Calculated properties

Al(N(CH3)2)2(dmap) adsorbed on Al/Cu-terminated η2-CuAl(001) (axes b < c < a), dmap: 1-dimethylamino-2-propoxide by r2SCAN+rVV10//rev-vdW-DF2 (remark: the same calculation in rev-vdW-DF2 missed its lab check on binding energies) -> ΔG_ads (harmonic approximation, 200 °C, 10 Pa) -1.92 eV, ΔG_ads (harmonic approximation, 300 °C, 10 Pa) -1.55 eV, ΔG_ads (harmonic approximation, 400 °C, 10 Pa) -1.19 eV
AlCpI2 adsorbed on Al/Cu-terminated θ-CuAl2(101) by rev-vdW-DF2 (remark: this method missed its lab check on binding energies) -> ΔG_ads (harmonic approximation, 200 °C, 10 Pa) -0.62 eV, ΔG_ads (harmonic approximation, 300 °C, 10 Pa) -0.36 eV, ΔG_ads (harmonic approximation, 400 °C, 10 Pa) -0.09 eV
Ni(dmap)2 adsorbed on Al-terminated Ni2Al3(10-11), dmap: 1-dimethylamino-2-propoxide by RPBE//rev-vdW-DF2 (remark: the same calculation in rev-vdW-DF2 missed its lab check on binding energies) -> ΔG_ads (harmonic approximation, 200 °C, 10 Pa) -1.94 eV, ΔG_ads (harmonic approximation, 300 °C, 10 Pa) -1.64 eV, ΔG_ads (harmonic approximation, 400 °C, 10 Pa) -1.34 eV
AlHI2 adsorbed on the (100) facet of NiAl with Al as the terminating layer by r2SCAN+rVV10//rev-vdW-DF2 (remark: the same calculation in rev-vdW-DF2 missed its lab check on binding energies) -> ΔG_ads (harmonic approximation, 200 °C, 10 Pa) -1.74 eV, ΔG_ads (harmonic approximation, 300 °C, 10 Pa) -1.48 eV, ΔG_ads (harmonic approximation, 400 °C, 10 Pa) -1.22 eV
Ru(Me-amd)2(CO)2 adsorbed on Al/Ru-terminated RuAl(110), Me-amd: N,N'-dimethylacetamidinate by optB88-vdW//rev-vdW-DF2 (remark: the same calculation in rev-vdW-DF2 missed its lab check on binding energies; some starts fell apart, so it may be short-lived) -> ΔG_ads (harmonic approximation, 200 °C, 10 Pa) -2.08 eV, ΔG_ads (harmonic approximation, 300 °C, 10 Pa) -1.64 eV, ΔG_ads (harmonic approximation, 400 °C, 10 Pa) -1.20 eV
CH3CHCH2/Rh(100) adsorption system by r2SCAN+rVV10//rev-vdW-DF2 (remark: the same calculation in rev-vdW-DF2 missed its lab check on binding energies) -> ΔG_ads (harmonic approximation, 200 °C, 10 Pa) -0.47 eV, ΔG_ads (harmonic approximation, 300 °C, 10 Pa) -0.21 eV, ΔG_ads (harmonic approximation, 400 °C, 10 Pa) 0.04 eV
SiH3OCH(CH3)2 adsorbed on the (131) surface of C54-phase TiSi2 with mixed Si/Ti termination (lattice parameters a < b < c) by RPBE//rev-vdW-DF2 (remark: the same calculation in rev-vdW-DF2 missed its lab check on binding energies; some starts fell apart, so it may be short-lived) -> ΔG_ads (harmonic approximation, 200 °C, 10 Pa) 0.67 eV, ΔG_ads (harmonic approximation, 300 °C, 10 Pa) 0.95 eV, ΔG_ads (harmonic approximation, 400 °C, 10 Pa) 1.23 eV
AlBrCl2 adsorbed on the ZrAl3(110) surface, D0₂₃ structure, Al-terminated by rev-vdW-DF2 (remark: this method missed its lab check on binding energies) -> ΔG_ads (harmonic approximation, 200 °C, 10 Pa) -0.94 eV, ΔG_ads (harmonic approximation, 300 °C, 10 Pa) -0.68 eV, ΔG_ads (harmonic approximation, 400 °C, 10 Pa) -0.42 eV
Hacac adsorbed on Ir(100), Hacac: acetylacetone (enol) by rev-vdW-DF2 (remark: this method missed its lab check on binding energies) -> ΔG_ads (harmonic approximation, 200 °C, 10 Pa) -0.71 eV, ΔG_ads (harmonic approximation, 300 °C, 10 Pa) -0.38 eV, ΔG_ads (harmonic approximation, 400 °C, 10 Pa) -0.06 eV
SiBr3CH3 adsorbed on Si-terminated HfSi(210) (axes b < c < a) by rev-vdW-DF2 (remark: this method missed its lab check on binding energies) -> ΔG_ads (harmonic approximation, 200 °C, 10 Pa) 0.40 eV, ΔG_ads (harmonic approximation, 300 °C, 10 Pa) 0.66 eV, ΔG_ads (harmonic approximation, 400 °C, 10 Pa) 0.91 eV
CH3CH2CH3 adsorbed on Co/Si-terminated CoSi2(110) by optB88-vdW//rev-vdW-DF2 (remark: the same calculation in rev-vdW-DF2 missed its lab check on binding energies) -> ΔG_ads (harmonic approximation, 200 °C, 10 Pa) 0.63 eV, ΔG_ads (harmonic approximation, 300 °C, 10 Pa) 0.85 eV, ΔG_ads (harmonic approximation, 400 °C, 10 Pa) 1.07 eV